Simulation summary

## hexagonal GaAl2N3 (gallium aluminum nitride) [P6_3mc], Sn_Ga, 1 of 8 replaced
RPBE+D3 results
remark: doubtful: it includes the strain energy of another functional's geometry
ΔE_sub: 3.2 eV

## tetragonal Ca3BN3 [P4/mmm], C_N (next to 1 B), 1 of 12 replaced
GGA-PBEsol results
ΔE_sub: 3.3 eV

## delafossite CuInO2 [R-3m], Pb substituting for Cu, 1 in 7
revPBE+D3 results
remark: doubtful: it includes the strain energy of another functional's geometry
ΔE_sub: 0.2 eV

## griceite (LiF), H_F, 1 of 27 replaced
SevenNet-l3i5 (machine-learned potential) results
ΔE_sub: 5.3 eV

## tetragonal Zr3GeO8 [I-42m], vanadium atom occupying a zirconium lattice site (8-fold site), 1 of 6 replaced
DFT-LDA results
remark: doubtful: it includes the strain energy of another functional's geometry
ΔE_sub: 5.1 eV

## TiPt3Si4 [Pm], Ge substituting for Si (site 2 of 4), 1 in 16
r2SCAN+SOC results
remark: doubtful: it includes the strain energy of another functional's geometry
ΔE_sub: 0.3 eV

## monoclinic Ge3Si3N8 [Pm], Sb_Ge (site 2 of 3), 1 of 6 replaced
GGA-PBEsol results
remark: doubtful
ΔE_sub: 4.0 eV

## rhombohedral LaYAl2O6 (lanthanum yttrium aluminum oxide) [R32], Zr_Y, 1 of 4 replaced
PET-OMat-S (machine-learned potential) results
ΔE_sub: 2.4 eV

## rhombohedral Al2NP [R3m], Ga_Al (4-fold site), 1 of 26 replaced
PET-MAD-S 1.6 (machine-learned potential) results
ΔE_sub: 0.8 eV

## monoclinic SnGe2SeTe2 [Cm], Bi_Te (site 1 of 2), 1 of 8 replaced
TPSS results
remark: doubtful: it includes the strain energy of another functional's geometry
ΔE_sub: 1.0 eV

## rhombohedral ScAlO3 (scandium aluminum oxide) [R3], Zr_Sc (site 2 of 2), 1 of 8 replaced
r²SCAN results
remark: doubtful: it includes the strain energy of another functional's geometry
ΔE_sub: 2.5 eV

## monoclinic GeSi2O6 [C2], Ga_Si, 1 of 8 replaced
SevenNet-0 (machine-learned potential) results
ΔE_sub: 4.9 eV

## trigonal MgZn2S3 (magnesium zinc sulfide) [P3m1], As_S (site 5 of 6), 1 of 24 replaced
MACE-MPA-0 (machine-learned potential) results
ΔE_sub: 2.8 eV

## orthorhombic InGa2AlSb4 (indium gallium aluminum antimonide) [Pmm2], Te_Sb (next to 2 Ga and 2 In), 1 of 16 replaced
SevenNet-l3i5 (machine-learned potential) results
ΔE_sub: -0.3 eV

## tetragonal IrO2 (iridium oxide) [P4_2/mnm], P_O, 1 of 16 replaced
GGA-PBEsol results
remark: doubtful: it includes the strain energy of another functional's geometry
ΔE_sub: 2.4 eV

## GaAlN2 [P3m1], Zn substituting for Ga (site 2 of 2), 1 in 8
GGA-PBEsol results
ΔE_sub: 2.4 eV

## rock-salt CdO, P_O, 1 of 16 replaced
SevenNet-0 (machine-learned potential) results
ΔE_sub: 3.1 eV

## rhombohedral Al3V3N8 (aluminum vanadium nitride) [R3], Sn_Al, 1 of 6 replaced
vdW-DF2 results
remark: doubtful: it includes the strain energy of another functional's geometry
ΔE_sub: 4.5 eV

## orthorhombic MnAl2Te4 (manganese aluminum telluride) [Fmm2], Ga_Mn, 1 of 4 replaced
GGA-PBEsol results
ΔE_sub: -0.1 eV

## cubic Ni-Ru-Al compound NiRu3Al4 [Im-3m], Pt_Ni, 1 of 4 replaced
r²SCAN results
ΔE_sub: -1.1 eV

## monoclinic AlAuAsBr [Cc], Si_Al, 1 of 8 replaced
PET-OMat-S (machine-learned potential) results
ΔE_sub: 1.7 eV

## cubic CrCo2Si (chromium cobalt silicide) [Fm-3m], Mn_Cr, 1 of 8 replaced
GGA-PBEsol results
ΔE_sub: -0.5 eV

## tetragonal Y2ScInN4 (yttrium scandium indium nitride) [I-4m2], Si_In, 1 of 4 replaced
GGA-PBEsol results
ΔE_sub: -0.4 eV

## SnC [P3m1], N substituting for C (site 1 of 3), 1 in 12
MACE-MPA-0 (machine-learned potential) results
ΔE_sub: -0.9 eV

## monoclinic NbTa3As3P [C2], W_Nb, 1 of 4 replaced
GGA-PBE results
ΔE_sub: 1.6 eV

## rhombohedral Ti8C5 (titanium carbide) [R-3m], O_C (site 3 of 3), 1 of 10 replaced
GGA-PBEsol results
ΔE_sub: -4.1 eV

## monoclinic SnGe2SiO8 [C2], Bi_Ge, 1 of 4 replaced
GGA-PBE results
remark: doubtful: it includes the strain energy of another functional's geometry
ΔE_sub: 3.0 eV

## orthorhombic AlCsH4, Co_Al, 1 of 4 replaced
GGA-PBE results
ΔE_sub: 0.8 eV

## monoclinic Ge3Si [Cm], Bi_Ge (site 9 of 9), 1 of 27 replaced
GGA-PBEsol results
remark: doubtful
ΔE_sub: 1.1 eV

## tetragonal Hf4TiN5 (hafnium titanium nitride) [I4/mmm], Nb_Hf (site 2 of 2), 1 of 20 replaced
r²SCAN results
remark: doubtful
ΔE_sub: 1.4 eV

## In3AlAs3Bi [Amm2], Si substituting for Bi, 1 in 4
PET-OMat-S (machine-learned potential) results
ΔE_sub: 0.1 eV

## α-LiAlO2 [R-3m], Pb substituting for Al, under -0.75% of biaxial strain in the (0001) plane ({111} on the underlying cubic axes), 1 in 7
GGA-PBEsol results
ΔE_sub: 10.2 eV